Relaxed structures from a DFT study of a Ga vacancy near the interface of Si3N4 on the polar faces of Al0.25Ga0.75N

They can include metastable forms and reference structures, such as a clean host or a free molecule. Learned potentials proposed many of the starting structures, and made any amorphous part.

A periodic cell (Al20Ga54H21N146Si50, charge +1), relaxed in r2SCAN:
291
Lattice="11.4786 0 0 -0.4415 11.4701 0 -0.3003 -0.2072 23.7841" pbc="T T T"
H 7.277 10.312 0.017
N 10.198 1.2 0.471
N 0.042 6.631 0.537
N 9.173 4.407 0.678
N 6.99 1.978 0.781
N 3.832 2.715 0.835
N 0.749 3.522 0.838
N 6.09 5.025 0.766
N 2.127 8.898 0.835
N 10.564 9.68 0.814
N 4.303 11.081 0.776
N 8.303 7.37 0.915
N 5.244 8.042 0.906
N 1.638 0.42 0.952
N 3.098 5.802 0.959
N 7.469 10.42 1.002
Ga 8.741 2.497 1.246
Ga 10.137 7.859 1.332
Al 9.25 10.965 1.314
Ga 6.539 0.274 1.427
Ga 3.367 0.894 1.446
Al 0.397 1.683 1.358
Ga 5.69 3.187 1.401
Ga 10.949 4.872 1.402
Ga 7.837 5.572 1.447
Ga 1.782 7.055 1.379
Al 0.838 10.181 1.412
Ga 2.574 4.085 1.462
Al 4.773 6.271 1.451
Ga 6.989 8.631 1.544
Ga 3.904 9.33 1.496
N 8.793 2.507 3.25
N 9.231 10.932 3.23
N 0.361 1.748 3.271
N 10.967 4.841 3.31
N 10.106 7.838 3.288
N 0.863 10.075 3.319
N 6.529 0.202 3.37
N 3.489 0.95 3.387
N 5.663 3.316 3.356
N 2.578 4.055 3.404
N 7.826 5.543 3.367
N 4.823 6.324 3.368
N 1.739 7.108 3.369
N 3.899 9.317 3.418
N 6.95 8.608 3.45
Ga 1.684 0.439 3.934
Ga 10.099 1.232 3.947
Ga 7 2.007 3.936
Al 3.044 5.825 3.933
Ga 10.549 9.644 3.934
Ga 3.905 2.75 3.993
Ga 0.805 3.512 3.969
Ga 9.202 4.279 3.95
Al 6.089 5.052 3.975
Ga -0.033 6.605 3.993
Ga 8.336 7.339 3.979
Al 5.219 8.076 4.015
Al 2.139 8.856 3.998
Ga 7.46 10.43 3.973
Ga 4.347 11.139 4.038
N 1.694 0.448 5.902
N 10.101 1.214 5.899
N 6.99 1.95 5.903
N 3.895 2.744 5.934
N 0.78 3.533 5.92
N 9.255 4.288 5.896
N 6.108 5.036 5.859
N 3.003 5.836 5.852
N -0.027 6.551 5.941
N 8.343 7.352 5.913
N 5.195 8.122 5.894
N 2.167 8.849 5.897
N 10.541 9.64 5.884
N 7.43 10.449 5.923
N 4.372 11.123 5.987
Al 6.553 0.204 6.535
Ga 8.766 2.487 6.515
Ga 5.672 3.251 6.536
Ga 2.57 4.045 6.531
Al 10.984 4.791 6.518
Ga 7.88 5.549 6.494
Ga 4.779 6.314 6.522
Al 1.726 7.091 6.491
Ga 10.119 7.866 6.542
Ga 6.984 8.636 6.505
Al 3.896 9.358 6.528
Ga 3.454 0.954 6.569
Ga 0.387 1.728 6.569
Ga 0.829 10.133 6.571
Ga 9.22 10.901 6.559
N 6.541 0.205 8.439
N 10.992 4.768 8.406
N 7.835 5.537 8.426
N 1.741 7.093 8.373
N 6.956 8.62 8.445
N 3.93 9.322 8.419
N 3.423 0.992 8.532
N 0.421 1.687 8.539
N 8.761 2.483 8.457
N 5.632 3.274 8.494
N 2.612 4.001 8.493
N 4.836 6.309 8.481
N 10.12 7.895 8.489
N 0.842 10.173 8.543
N 9.227 10.889 8.511
Ga 9.205 4.296 9.021
Al 6.115 5.024 9.046
Ga -0.029 6.585 9.031
Ga 8.335 7.349 9.026
Al 5.235 8.084 9.033
Ga 10.092 1.215 9.12
Ga 6.984 1.988 9.091
Al 3.898 2.748 9.103
Ga 0.84 3.506 9.141
Ga 3.025 5.813 9.092
Ga 2.158 8.849 9.117
Ga 7.439 10.399 9.086
Ga 4.313 11.126 9.064
Al 1.717 0.437 9.181
Ga 10.559 9.648 9.273
N 9.193 4.295 10.949
N 6.127 4.974 10.945
N 0.167 6.464 10.883
N 8.169 7.316 10.889
N 5.204 8.088 10.923
N 3.902 2.758 11.01
N 3.005 5.836 11.046
N 4.267 11.047 11.01
N 1.709 0.457 11.114
N 10.062 1.304 11.062
N 7.036 1.971 11.068
N 0.826 3.464 11.149
N 2.189 8.806 11.09
N 7.437 10.414 11.05
N 10.619 9.94 11.226
Ga 10.959 4.854 11.52
Ga 4.818 6.272 11.549
Ga 6.471 0.158 11.583
Al 8.778 2.574 11.582
Ga 5.67 3.215 11.625
Ga 7.868 5.599 11.572
Ga 6.993 8.612 11.571
Al 3.929 9.27 11.607
Ga 3.493 0.963 11.709
Al 0.349 1.682 11.667
Al 1.696 7.073 11.679
Ga 2.603 4.056 11.764
Ga 9.126 11.022 11.784
Ga 0.944 10.091 11.892
H 0.21 1.499 13.248
H 3.808 1.151 13.304
N 6.09 -0.01 13.416
N 8.921 2.96 13.392
N 10.772 5.219 13.439
N 8.075 5.796 13.488
N 5.032 6.105 13.457
N 9.954 7.831 13.451
N 6.952 8.312 13.46
N 1.398 7.148 13.551
N 4.047 8.687 13.567
N 5.572 3.143 13.73
N 2.963 4.294 13.667
N 9.013 0.007 13.813
N 1.57 9.824 13.833
H 6.55 3.375 13.943
H -0.027 4.566 13.865
Si 9.142 4.578 13.936
Si 8.376 7.452 13.968
Si 5.479 7.632 14.05
H 4.254 9.622 13.957
Si -0.237 6.859 14.061
Si 4.58 4.652 14.221
H 0.434 2.67 14.278
Si 2.378 8.343 14.324
Si 5.574 1.331 14.415
H 9.315 10.984 14.359
Si 6.949 11.187 14.484
Si 8.82 1.73 14.566
N 0.538 3.411 14.988
N 7.235 1.388 15.132
Si 2.153 3.925 15.127
Si 0.886 10.608 15.116
N 1.512 0.814 15.373
N 10.661 10.652 15.534
N 9.191 4.341 15.604
N 3.342 2.76 15.709
N 8.468 7.897 15.688
N 4.64 0.475 15.764
N 10.082 1.85 15.768
N -0.383 6.819 15.841
N 5.685 7.658 15.762
N 6.572 10.188 15.79
Si 10.604 3.471 16.022
N 4.715 4.84 15.951
N 2.804 8.049 16.017
Si -0.119 0.816 16.132
Si 3.009 1.185 16.134
H 9.046 5.14 16.207
N 1.95 5.272 16.248
Si 7.029 8.605 16.29
Si 9.806 7.602 16.73
Si 4.536 3.352 16.839
Si 4.371 7.934 16.759
N 1.278 10.033 16.756
Si 5.26 10.88 16.777
H 6.413 2.065 16.918
Si 0.489 5.775 16.99
Si 3.444 5.404 17.059
Si -0.373 10.21 17.157
N 4.232 9.587 17.381
N 11.072 4.225 17.459
Si 2.497 9.172 17.462
N 5.681 2.357 17.573
H 6.805 6.052 17.683
N 2.585 1.362 17.784
N 10.293 8.925 17.792
N -0.151 0.329 17.86
N 9.393 6.45 17.924
N 6.845 0.128 18.031
N 4.054 6.708 17.958
N 7.078 8.773 18.005
N 3.487 4.008 18.051
H 1.987 0.641 18.163
N 0.601 6.758 18.433
H 8.741 2.148 18.504
Si 7.925 6.001 18.636
Si 7.366 10.367 18.735
Si 2.664 2.736 18.796
Si 10.058 3.895 18.9
Si 5.908 1.279 19.012
N 9.64 2.216 18.975
N 8.353 4.439 19.188
Si 10.561 6.521 19.214
N 2.103 8.853 19.192
Si 10.354 0.694 19.278
N 8.972 10.68 19.358
Si 10.102 9.304 19.494
Si 6.498 8.132 19.572
Si 4.271 6.286 19.682
N 4.973 -0.061 19.809
N 1.293 3.032 19.826
Si 1.598 7.273 19.793
N 10.928 4.988 19.924
N 3.811 2.305 19.974
N 5.42 4.91 20.015
N 2.558 5.864 20.125
N 7.498 6.868 20.095
N 4.89 7.93 20.127
N 6.395 2.489 20.218
N 9.893 7.774 20.166
N 6.636 9.76 20.173
Si 7.109 4.057 20.29
N 2.135 0.324 20.359
Si 1.711 10.068 20.437
Si 1.121 4.66 20.469
N -0.035 9.891 20.453
Si 4.89 3.377 20.611
Si 3.767 0.744 20.651
Si 4.778 9.741 20.662
Si 1.119 1.597 20.91
N 10.98 0.939 20.996
H -0.397 10.703 20.971
Si 8.691 7.375 21.325
N 0.696 7.371 21.409
H 0.157 8.237 21.372
N 3.132 9.883 21.531
Si 7.258 10.099 21.773
N 8.361 0.288 22.014
N 7.346 4.325 22.03
N 0.773 4.832 22.183
N 9.545 6.031 22.213
N 8.204 8.75 22.172
N 4.069 0.945 22.328
N 4.503 3.651 22.267
N 5.526 10.151 22.261
H 7.56 0.828 22.365
Si 9.802 1.258 22.377
N 1.662 2.294 22.397
N 10.107 3.039 22.376
H 5.47 6.142 22.393
Si -0.167 6.244 22.503
Si 8.955 4.406 22.689
Si 5.765 4.752 22.799
Si 4.047 10.831 22.814
Si 3.421 2.414 22.9
Si 0.365 3.351 22.899
H 1.903 8.669 23.597
H 10.209 9.449 23.574
H 7.944 7.319 23.689
H 4.976 7.896 23.669

A periodic cell (Al20Ga54H21N146Si50, net moment 3 μB), relaxed in r2SCAN:
291
Lattice="11.4786 0 0 -0.4415 11.4701 0 -0.3003 -0.2072 23.7841" pbc="T T T"
H 7.282 10.306 0.02
N 10.194 1.201 0.477
N 0.039 6.632 0.537
N 9.172 4.411 0.679
N 6.989 1.977 0.788
N 3.832 2.713 0.837
N 0.749 3.522 0.838
N 6.09 5.025 0.773
N 2.118 8.895 0.848
N 10.556 9.678 0.826
N 4.302 11.077 0.772
N 1.631 0.411 0.945
N 3.096 5.802 0.949
N 8.3 7.369 0.921
N 5.239 8.039 0.917
N 7.467 10.418 1.007
Ga 8.74 2.496 1.249
Ga 10.136 7.854 1.339
Al 9.247 10.965 1.324
Ga 6.534 0.272 1.427
Ga 3.353 0.89 1.44
Al 0.402 1.676 1.359
Ga 5.687 3.185 1.406
Ga 10.948 4.87 1.406
Ga 1.785 7.044 1.384
Al 0.831 10.185 1.423
Ga 2.577 4.093 1.463
Ga 7.834 5.57 1.454
Al 4.759 6.264 1.458
Ga 3.895 9.329 1.498
Ga 6.983 8.628 1.551
N 9.222 10.923 3.244
N 0.35 1.74 3.277
N 8.785 2.503 3.261
N 10.956 4.835 3.319
N 10.092 7.83 3.299
N 0.845 10.064 3.335
N 6.519 0.193 3.375
N 3.478 0.941 3.389
N 5.654 3.309 3.364
N 2.568 4.043 3.407
N 7.817 5.536 3.375
N 4.816 6.315 3.379
N 1.723 7.1 3.381
N 3.884 9.31 3.423
N 6.94 8.602 3.46
Ga 1.672 0.428 3.938
Ga 6.99 2.001 3.939
Al 3.031 5.815 3.933
Ga 10.091 1.226 3.958
Ga 3.893 2.739 3.997
Ga 0.797 3.503 3.973
Ga 9.192 4.275 3.966
Al 6.081 5.044 3.986
Ga -0.047 6.598 4.01
Ga 8.325 7.329 3.989
Al 5.204 8.067 4.018
Al 2.123 8.846 4.008
Ga 10.535 9.629 3.956
Ga 7.45 10.425 3.983
Ga 4.335 11.132 4.041
N 1.673 0.425 5.916
N 10.087 1.198 5.913
N 6.977 1.938 5.907
N 3.88 2.726 5.939
N 0.764 3.518 5.924
N 9.236 4.283 5.918
N 6.1 5.024 5.873
N 2.983 5.822 5.853
N 8.319 7.341 5.926
N 5.172 8.112 5.896
N 2.144 8.838 5.91
N 10.514 9.608 5.917
N 7.416 10.44 5.937
N -0.053 6.542 5.962
N 4.357 11.111 5.992
Al 6.535 0.196 6.542
Ga 8.751 2.476 6.526
Ga 5.656 3.237 6.542
Ga 2.555 4.03 6.536
Al 10.974 4.776 6.535
Ga 7.863 5.55 6.53
Ga 4.759 6.299 6.523
Al 1.706 7.075 6.504
Ga 6.962 8.624 6.506
Al 3.875 9.348 6.533
Ga 3.435 0.938 6.579
Ga 0.374 1.715 6.58
Ga 10.08 7.833 6.592
Ga 0.801 10.11 6.59
Ga 9.206 10.886 6.579
N 6.521 0.203 8.444
N 10.988 4.743 8.412
N 1.722 7.075 8.377
N 6.909 8.625 8.446
N 3.896 9.312 8.421
N 3.39 0.961 8.543
N 0.407 1.663 8.549
N 8.749 2.469 8.466
N 5.615 3.255 8.497
N 2.6 3.977 8.494
N 7.819 5.55 8.482
N 4.819 6.29 8.475
N 9.217 10.864 8.548
N 10.047 7.833 8.567
N 0.781 10.131 8.588
Ga 9.21 4.284 9.033
Al 5.196 8.068 9.02
Ga 10.083 1.203 9.133
Ga 6.972 1.982 9.105
Al 3.88 2.722 9.112
Al 6.089 5.004 9.06
Ga 3.009 5.791 9.098
Ga -0.032 6.547 9.095
Ga 2.134 8.82 9.133
Ga 7.414 10.405 9.102
Ga 4.296 11.112 9.075
Al 1.684 0.401 9.2
Ga 0.833 3.485 9.159
Ga 8.254 7.375 9.168
Ga 10.501 9.574 9.281
N 9.247 4.244 10.948
N 6.126 4.947 10.948
N 0.131 6.501 10.927
N 5.238 8.065 10.902
N 3.891 2.712 11.01
N 3.033 5.808 11.038
N 4.258 11.031 11.019
N 1.645 0.366 11.126
N 10.079 1.263 11.081
N 7.041 1.98 11.078
N 2.203 8.779 11.095
N 7.422 10.484 11.062
N 0.841 3.423 11.159
Ga 7.067 8.624 11.438
Ga 11.01 4.862 11.506
Ga 7.908 5.566 11.499
Ga 4.826 6.251 11.546
N 10.491 9.617 11.547
Ga 6.436 0.188 11.607
Al 8.797 2.557 11.591
Ga 5.65 3.2 11.634
Al 1.701 7.022 11.643
Al 3.952 9.244 11.594
Ga 3.445 0.927 11.725
Al 0.357 1.665 11.689
Ga 2.612 4.038 11.772
Ga 9.08 11.066 11.849
N 9.83 8.44 12.015
Ga 0.98 10.042 11.96
H 3.662 1.099 13.299
H 0.209 1.477 13.268
N 10.018 8.033 13.348
N 6.995 8.304 13.342
N 6.088 0.061 13.444
N 8.954 2.984 13.392
N 10.809 5.279 13.436
N 8.158 5.849 13.429
N 5.049 6.117 13.448
N 1.457 7.176 13.526
N 4.092 8.71 13.544
N 2.967 4.299 13.648
N 5.573 3.156 13.736
N 9.02 0.041 13.838
H 6.551 3.402 13.931
H 0.016 4.644 13.883
Si 9.189 4.617 13.907
Si 8.393 7.485 13.924
H 4.306 9.648 13.926
N 1.618 9.841 13.855
Si -0.155 6.918 14.009
Si 5.516 7.636 13.999
Si 4.564 4.678 14.207
H 0.441 2.689 14.259
Si 2.432 8.359 14.316
H 9.321 11.02 14.392
Si 5.605 1.389 14.473
Si 6.954 11.245 14.499
Si 8.841 1.777 14.588
N 0.553 3.428 14.968
Si 2.18 3.924 15.102
Si 0.923 10.631 15.126
N 7.263 1.437 15.168
N 1.54 0.835 15.383
N 10.691 10.676 15.531
N 9.21 4.367 15.577
N 8.499 7.932 15.631
N 3.374 2.768 15.709
N 5.724 7.69 15.717
N 4.664 0.496 15.786
N 10.106 1.873 15.778
N -0.383 6.876 15.78
N 6.596 10.213 15.779
N 4.713 4.866 15.94
Si 10.626 3.498 16.002
N 2.837 8.062 16.002
Si -0.088 0.84 16.135
Si 3.032 1.209 16.152
H 9.067 5.16 16.189
N 1.953 5.29 16.22
Si 7.06 8.63 16.267
Si 9.816 7.639 16.702
Si 4.406 7.948 16.73
Si 4.541 3.38 16.841
N 1.306 10.046 16.761
Si 5.275 10.891 16.78
H 6.433 2.11 16.929
Si 3.441 5.426 17.04
Si 0.499 5.81 16.95
Si -0.347 10.231 17.155
N 11.079 4.262 17.435
Si 2.533 9.178 17.45
N 4.269 9.59 17.381
N 5.701 2.403 17.584
H 6.816 6.067 17.66
N 2.601 1.383 17.796
N 10.299 8.951 17.774
N -0.132 0.346 17.86
N 9.402 6.474 17.887
N 4.075 6.726 17.937
N 6.862 0.149 18.026
N 3.486 4.039 18.049
N 7.11 8.79 17.984
H 2.051 0.642 18.205
N 0.607 6.791 18.397
H 8.759 2.169 18.5
Si 7.937 6.019 18.612
Si 7.383 10.386 18.724
Si 2.673 2.764 18.795
Si 10.073 3.919 18.883
Si 5.925 1.306 19.006
N 9.661 2.238 18.965
N 8.364 4.46 19.173
Si 10.571 6.544 19.182
N 2.123 8.866 19.183
Si 10.371 0.713 19.273
N 8.986 10.7 19.351
Si 10.112 9.319 19.482
Si 6.511 8.146 19.552
Si 4.28 6.3 19.662
N 4.986 -0.035 19.802
N 1.293 3.048 19.819
Si 1.604 7.289 19.775
N 10.938 5.016 19.903
N 3.811 2.332 19.984
N 5.426 4.927 20.014
N 2.562 5.883 20.108
N 7.507 6.879 20.072
N 9.901 7.788 20.145
N 4.904 7.945 20.11
N 6.41 2.507 20.225
N 6.648 9.773 20.157
Si 7.116 4.081 20.281
N 2.148 0.338 20.361
N -0.021 9.906 20.433
Si 1.726 10.081 20.427
Si 1.123 4.676 20.46
Si 3.78 0.766 20.647
Si 4.903 3.393 20.615
Si 4.788 9.756 20.647
Si 1.131 1.615 20.907
N 10.991 0.953 20.994
H -0.381 10.72 20.951
Si 8.701 7.385 21.305
N 0.703 7.383 21.401
H 0.16 8.246 21.361
N 3.145 9.892 21.52
Si 7.266 10.106 21.762
N 8.371 0.294 22.009
N 7.352 4.345 22.027
N 0.771 4.841 22.174
N 9.549 6.042 22.204
N 8.212 8.757 22.159
N 4.079 0.954 22.328
N 4.514 3.66 22.272
N 5.537 10.162 22.25
H 7.568 0.834 22.356
Si 9.809 1.267 22.376
N 1.673 2.311 22.393
N 10.11 3.047 22.377
H 5.474 6.153 22.404
Si -0.163 6.255 22.495
Si 8.959 4.417 22.688
Si 5.769 4.761 22.805
Si 4.054 10.837 22.806
Si 3.428 2.422 22.9
Si 0.373 3.362 22.897
H 1.888 8.669 23.61
H 10.204 9.449 23.586
H 7.943 7.312 23.693
H 4.97 7.886 23.68

A periodic cell (Al20Ga54H21N146Si50, charge +2, net moment 1 μB), relaxed in HSE06:
291
Lattice="11.4786 0 0 -0.4415 11.4701 0 -0.3003 -0.2072 23.7841" pbc="T T T"
H 7.304 10.308 0.025
N 10.194 1.197 0.477
N 0.033 6.628 0.538
N 9.171 4.406 0.679
N 6.987 1.974 0.811
N 3.83 2.71 0.835
N 0.748 3.519 0.837
N 6.086 5.022 0.771
N 10.556 9.674 0.842
N 4.303 11.07 0.769
N 8.302 7.364 0.927
N 5.238 8.034 0.919
N 2.117 8.893 0.859
N 1.632 0.406 0.978
N 3.094 5.798 0.984
N 7.469 10.413 1.015
Ga 8.74 2.492 1.236
Ga 10.135 7.849 1.338
Al 9.248 10.963 1.326
Ga 6.534 0.266 1.419
Ga 3.363 0.887 1.43
Al 0.4 1.675 1.351
Ga 5.683 3.186 1.397
Ga 10.947 4.865 1.394
Ga 7.829 5.563 1.443
Ga 1.78 7.042 1.373
Al 0.83 10.179 1.433
Ga 2.574 4.083 1.458
Al 4.761 6.261 1.459
Ga 6.981 8.623 1.541
Ga 3.898 9.323 1.492
N 0.347 1.744 3.273
N 8.784 2.502 3.256
N 10.954 4.83 3.315
N 10.091 7.825 3.312
N 9.22 10.918 3.258
N 6.519 0.189 3.376
N 3.488 0.941 3.385
N 5.654 3.307 3.363
N 2.567 4.036 3.409
N 7.818 5.53 3.371
N 4.822 6.315 3.386
N 1.721 7.096 3.38
N 3.892 9.307 3.424
N 0.845 10.059 3.352
N 6.939 8.597 3.455
Ga 1.679 0.44 3.895
Ga 10.089 1.234 3.932
Ga 6.99 1.998 3.92
Ga 9.191 4.27 3.949
Al 3.034 5.811 3.907
Ga 10.533 9.624 3.94
Ga 3.897 2.739 3.984
Ga 0.796 3.504 3.958
Al 6.081 5.038 3.975
Ga -0.041 6.588 3.988
Ga 8.312 7.321 3.967
Al 5.208 8.064 4.016
Al 2.136 8.835 3.986
Ga 7.436 10.415 3.963
Ga 4.336 11.129 4.03
N 2.987 5.82 5.846
N 1.685 0.443 5.889
N 10.087 1.211 5.896
N 6.981 1.934 5.906
N 3.885 2.729 5.934
N 0.768 3.513 5.921
N 9.236 4.278 5.913
N 6.098 5.019 5.869
N 8.307 7.329 5.914
N 5.187 8.109 5.908
N 2.163 8.828 5.895
N 10.517 9.607 5.943
N 7.401 10.425 5.931
N -0.045 6.529 5.958
N 4.356 11.111 5.991
Al 6.532 0.194 6.528
Ga 8.748 2.477 6.512
Ga 5.659 3.233 6.524
Ga 2.56 4.029 6.512
Al 10.974 4.76 6.51
Ga 7.856 5.535 6.504
Ga 4.76 6.293 6.503
Al 1.718 7.071 6.475
Ga 10.067 7.792 6.51
Ga 6.968 8.613 6.517
Al 3.889 9.347 6.518
Ga 0.854 10.129 6.491
Ga 9.173 10.917 6.498
Ga 3.445 0.947 6.557
Ga 0.374 1.712 6.554
N 6.53 0.19 8.442
N 10.986 4.743 8.409
N 1.718 7.082 8.372
N 3.902 9.312 8.417
N 3.405 0.972 8.531
N 0.399 1.659 8.539
N 8.754 2.464 8.468
N 5.621 3.253 8.491
N 2.599 3.984 8.484
N 7.813 5.526 8.455
N 4.811 6.287 8.47
N 10.032 7.809 8.537
N 6.939 8.594 8.484
N 0.833 10.154 8.522
N 9.19 10.888 8.496
Ga 10.531 9.608 8.778
Ga 9.195 4.277 9.006
Al 6.083 4.999 9.04
Ga -0.037 6.546 8.973
Al 5.191 8.06 9.007
Ga 10.08 1.204 9.135
Ga 6.97 1.976 9.09
Al 3.888 2.734 9.095
Ga 0.842 3.473 9.124
Ga 3.012 5.789 9.083
Ga 2.15 8.826 9.12
Ga 7.406 10.388 9.091
Ga 4.301 11.116 9.06
Al 1.704 0.429 9.173
Ga 8.228 7.3 9.183
N 9.194 4.337 10.94
N 6.135 4.985 10.94
N 0.213 6.418 10.869
N 5.186 8.058 10.895
N 3.906 2.759 10.998
N 2.971 5.828 11.037
N 4.263 11.037 11.009
N 1.685 0.429 11.097
N 10.044 1.246 11.088
N 7.038 1.959 11.066
N 0.826 3.435 11.133
N 2.177 8.819 11.097
N 7.432 10.359 11.058
Ga 10.979 4.779 11.525
Ga 7.866 5.7 11.475
Ga 6.977 8.515 11.459
Ga 6.449 0.15 11.607
Al 8.769 2.587 11.574
Ga 5.672 3.216 11.633
Ga 4.789 6.247 11.553
Al 3.943 9.261 11.599
Ga 3.485 0.975 11.702
Al 0.342 1.663 11.67
Al 1.738 7.095 11.725
Ga 2.608 4.04 11.786
Ga 9 11.075 11.946
N 10.522 9.787 12.011
Ga 1.078 10.167 11.986
N 10.798 8.688 12.603
H 0.222 1.472 13.247
H 3.685 1.126 13.287
N 6.093 0.076 13.443
N 8.925 3.011 13.372
N 10.846 5.231 13.429
N 8.236 5.923 13.373
N 5.055 6.11 13.447
N 10.106 7.942 13.396
N 6.978 8.319 13.366
N 1.483 7.152 13.589
N 4.093 8.704 13.55
N 5.562 3.163 13.721
N 2.955 4.307 13.654
N 8.99 0.081 13.871
H 6.535 3.399 13.939
H 0.012 4.547 13.883
Si 9.187 4.633 13.891
Si 8.379 7.534 13.948
H 4.312 9.639 13.931
N 1.665 9.864 13.873
Si 5.502 7.629 14.026
Si -0.089 6.794 14.127
Si 4.554 4.672 14.217
H 0.46 2.664 14.304
Si 2.448 8.372 14.356
H 9.303 11.074 14.419
Si 5.574 1.4 14.473
Si 6.93 11.278 14.534
Si 8.812 1.816 14.598
N 0.556 3.429 14.981
Si 2.185 3.927 15.125
Si 0.94 10.64 15.142
N 7.234 1.47 15.173
N 1.531 0.845 15.386
N 10.7 10.669 15.521
N 9.214 4.382 15.553
N 8.515 7.956 15.634
N 3.384 2.768 15.7
N 5.728 7.692 15.732
N 4.654 0.497 15.782
N 10.101 1.882 15.76
N -0.383 6.815 15.835
N 6.588 10.223 15.79
N 4.702 4.864 15.943
Si 10.62 3.499 16.009
N 2.843 8.059 16.025
Si -0.099 0.836 16.134
Si 3.027 1.214 16.16
H 9.046 5.145 16.195
N 1.945 5.28 16.245
Si 7.058 8.644 16.282
Si 9.818 7.624 16.733
Si 4.413 7.951 16.758
N 1.308 10.046 16.765
Si 5.267 10.9 16.799
H 6.419 2.095 16.939
Si 4.537 3.376 16.852
Si 0.495 5.767 17.012
Si 3.44 5.426 17.056
Si -0.348 10.228 17.156
N 4.264 9.594 17.386
N 11.058 4.247 17.451
Si 2.532 9.177 17.467
N 5.686 2.388 17.588
H 6.811 6.069 17.676
N -0.147 0.343 17.848
N 2.586 1.394 17.793
N 10.307 8.941 17.774
N 9.395 6.462 17.904
N 4.08 6.723 17.95
N 6.846 0.151 18.035
N 7.107 8.791 17.991
N 3.489 4.037 18.055
H 2.043 0.653 18.207
N 0.6 6.777 18.423
H 8.717 2.17 18.593
Si 7.93 6.014 18.633
Si 7.374 10.39 18.731
Si 2.679 2.761 18.807
Si 10.06 3.91 18.905
Si 5.9 1.309 19.021
N 9.656 2.232 18.971
N 8.359 4.456 19.188
Si 10.563 6.536 19.209
N 2.118 8.858 19.186
Si 10.368 0.708 19.277
N 8.984 10.694 19.342
Si 10.108 9.317 19.484
Si 6.507 8.145 19.563
Si 4.28 6.297 19.677
N 4.982 -0.047 19.807
N 1.305 3.052 19.829
Si 1.6 7.283 19.79
N 10.936 5.004 19.916
N 3.83 2.311 19.973
N 5.423 4.924 20.031
N 2.562 5.881 20.115
N 7.501 6.876 20.084
N 4.901 7.946 20.113
N 6.409 2.509 20.228
N 9.89 7.79 20.152
N 6.645 9.771 20.161
Si 7.107 4.085 20.294
N 2.142 0.336 20.353
N -0.022 9.906 20.424
Si 1.724 10.08 20.424
Si 1.127 4.677 20.47
Si 4.902 3.384 20.622
Si 4.787 9.756 20.649
Si 3.775 0.748 20.654
Si 1.131 1.613 20.907
H -0.381 10.717 20.942
N 10.993 0.947 20.994
Si 8.692 7.384 21.314
H 0.142 8.233 21.346
N 0.688 7.374 21.395
N 3.143 9.902 21.514
Si 7.263 10.101 21.766
N 8.375 0.284 22.012
N 7.346 4.343 22.034
N 0.768 4.837 22.181
N 9.543 6.038 22.207
N 8.2 8.75 22.17
N 5.534 10.16 22.249
H 7.567 0.838 22.311
N 4.069 0.949 22.331
N 4.507 3.653 22.274
Si 9.81 1.26 22.375
N 1.667 2.304 22.397
N 10.107 3.039 22.383
H 5.46 6.15 22.407
Si -0.173 6.246 22.492
Si 8.956 4.412 22.688
Si 5.761 4.758 22.799
Si 4.053 10.834 22.801
Si 3.421 2.418 22.897
Si 0.366 3.355 22.895
H 1.879 8.679 23.622
H 10.209 9.45 23.604
H 7.952 7.313 23.7
H 4.966 7.871 23.683
